Pt5SiP (P4/mmm, #123)
functional: HSE06 hybrid DFT
density of states within about 0.2 eV of the Fermi level: 0.301 states/eV per atom

PdSe2Br6 (P-1, #2)
functional: optB88-vdW
lowest optical phonon at the zone centre (negative if imaginary): 41.14 cm⁻¹

ScHf2Ir3 (P4/mmm, #123)
functional: HISS
lowest optical phonon at the zone centre (negative if imaginary): 64.03 cm⁻¹

NbMoSe3Te (P3m1, #156)
functional: rVV10
bulk modulus: 44 GPa

ordered Cd0.5Hg0.5S0.25Se0.25Te0.5 (Cmm2, #35)
functional: TPSS
remark: doubtful: it includes the strain energy of another functional's geometry
formation energy: -0.29 eV/atom

Co2SbAsSe2 (P2_1, #4), constrained to the Co2SbAsS2 lattice
functional: HSE06 hybrid DFT
theoretical smallest direct gap: 1.400 eV

ordered KBaAs0.5P0.5 (P-4m2, #115)
functional: GGA-PBEsol
shear modulus (Hill average): 11.88 GPa
Young's modulus (Hill average): 30.80 GPa
elastic constant C11: 40.22 GPa
elastic constant C12: 21.37 GPa
elastic constant C13: 14.02 GPa

1T-PdSe2, under 15 GPa
functional: r2SCAN meta-GGA
lowest optical phonon at the zone centre (negative if imaginary): 112.2 cm⁻¹

MgHg2STe2 (P3m1, #156)
functional: GGA-PBEsol
elastic constant C44: 11.64 GPa
Poisson's ratio (Hill average): 0.354
longitudinal speed of sound in a polycrystal: 3.084 km/s
transverse speed of sound in a polycrystal: 1.466 km/s
elastic Debye temperature: 157.2 K

Ti2PdN (R3m)
functional: r2SCAN+rVV10
formation energy: -1.29 eV/atom

Ru2PtCuAl2 (C2)
functional: GGA-PBEsol
lowest optical phonon at the zone centre (negative if imaginary): 96.17 cm⁻¹
electron-phonon coupling constant λ: 0.368
electrons' mean free path at 300 K: 5.214 nm

ordered InSe0.75S0.25 (R3m, #160), -0.5% axial strain in the [11-20] direction
functional: HSE06+D3(BJ)
volume: 27.3 Å³/atom

Hf2SnS3Se3 (R3, #146)
functional: r2SCAN+rVV10
theoretical smallest direct gap: 1.210 eV

ordered RbNaSe0.5Te0.5 (P4mm, #99), constrained to the K2Na2SeTe lattice
functional: r2SCAN meta-GGA
static dielectric constant: 6.9

TaNbCN (Pmma, #51)
functional: GGA-PBEsol
elastic Debye temperature: 571.5 K

CsH2I (Pmmn)
functional: SCAN+rVV10
volume: 30.1 Å³/atom